## In3Al2N4Sb (Cm)
r²SCAN results
frequency of the lowest Γ-point optical mode (negative values denote imaginary frequencies): 67.27 cm^-1

## CuAu-type BiNa
r²SCAN results
frequency of the lowest Γ-point optical mode (negative values denote imaginary frequencies): 106.5 cm^-1

## titanium nitride (TiN), +3% isotropic strain within the (001) plane
MEAM (force field) results
frequency of the lowest Γ-point optical mode (negative values denote imaginary frequencies): 455.0 cm^-1

## InGaSb2 (P3m1)
PET-OMat-S (machine-learned potential) results
frequency of the lowest Γ-point optical mode (negative values denote imaginary frequencies): 31.57 cm^-1

## MoSTe (R3m), +1.5% isotropic strain within the (0001) plane
LDA results
frequency of the lowest Γ-point optical mode (negative values denote imaginary frequencies): 164.1 cm^-1

## alpha-titanium
LDA results
frequency of the lowest Γ-point optical mode (negative values denote imaginary frequencies): 114.0 cm^-1

## Sb2AlGaN4 (Pm)
SevenNet-l3i5 (machine-learned potential) results
frequency of the lowest Γ-point optical mode (negative values denote imaginary frequencies): 36.43 cm^-1

## NiCu2 (I4/mmm), +1.6% biaxial strain in the (001) plane
PET-MAD-S 1.6 (machine-learned potential) results
frequency of the lowest Γ-point optical mode (negative values denote imaginary frequencies): 165.7 cm^-1

## Al3AsSb2 (Imm2)
GGA-PBE results
frequency of the lowest Γ-point optical mode (negative values denote imaginary frequencies): 66.09 cm^-1

## beta-Si3N4 (P63/m)
non-SCC DFTB (tight binding) results
frequency of the lowest Γ-point optical mode (negative values denote imaginary frequencies): 132.5 cm^-1

## Ta4GeC3 (P-43m)
r²SCAN results
frequency of the lowest Γ-point optical mode (negative values denote imaginary frequencies): 97.71 cm^-1

## In3P2As (P3m1), +1.5% biaxial strain in the (0001) plane, other dimensions held
GFN1-xTB (tight binding) results
frequency of the lowest Γ-point optical mode (negative values denote imaginary frequencies): 32.88 cm^-1

## TlGaInSb3 (Imm2)
PET-MAD-S 1.6 (machine-learned potential) results
frequency of the lowest Γ-point optical mode (negative values denote imaginary frequencies): 31.62 cm^-1

## TiGeO4 (Cmmm), +1% biaxial strain in the (010) plane, other dimensions held
GGA-PBEsol results
frequency of the lowest Γ-point optical mode (negative values denote imaginary frequencies): 30.57 cm^-1

## Sc2InAlN4 (Pmmm)
LDA results
frequency of the lowest Γ-point optical mode (negative values denote imaginary frequencies): 42.16 cm^-1

## indium nitride (InN), -1.5% [0001] uniaxial strain, lateral dimensions fixed
PET-MAD-S 1.6 (machine-learned potential) results
frequency of the lowest Γ-point optical mode (negative values denote imaginary frequencies): 87.76 cm^-1

## tetragonal cesium superoxide (I4/mmm), -1.2% isotropic strain within the (001) plane
GGA-PBEsol results
frequency of the lowest Γ-point optical mode (negative values denote imaginary frequencies): 142.0 cm^-1

## Ni12FeMn3 (P4/mmm)
SevenNet-l3i5 (machine-learned potential) results
frequency of the lowest Γ-point optical mode (negative values denote imaginary frequencies): 75.24 cm^-1

## Zr2HfN3 (P-3m1)
SevenNet-l3i5 (machine-learned potential) results
frequency of the lowest Γ-point optical mode (negative values denote imaginary frequencies): 102.8 cm^-1

## MoSSe (P-6m2)
LDA results
frequency of the lowest Γ-point optical mode (negative values denote imaginary frequencies): 32.35 cm^-1

## NbGaC2 (P6_3mc)
SevenNet-l3i5 (machine-learned potential) results
frequency of the lowest Γ-point optical mode (negative values denote imaginary frequencies): 95.65 cm^-1

## AlScLa2O6 (P4/mmm)
PET-OMat-S (machine-learned potential) results
frequency of the lowest Γ-point optical mode (negative values denote imaginary frequencies): -107.9 cm^-1

## IrMo2 (Fm-3m), in the unit cell of Mo2Co
LDA results
frequency of the lowest Γ-point optical mode (negative values denote imaginary frequencies): 227.2 cm^-1

## LaSbTe3 (P2_1/m)
MACE-MPA-0 (machine-learned potential) results
frequency of the lowest Γ-point optical mode (negative values denote imaginary frequencies): -31.70 cm^-1